Calculated properties

Task: estimate the DFT (r2SCAN) result for Ca2Ag3Ga4Al in P-4m2.
Answer: mean atomic volume 20.2 Å³ per atom